{"formula": "Li₃Sb", "sg": "Fm-3m", "xc": "r²SCAN", "lower limit of the electrochemical stability window vs. Li [V]": 0.00, "theoretical Li capacity of the first oxidation plateau [mAh/g]": 188, "Li capacity of the first reduction step [mAh/g]": 0}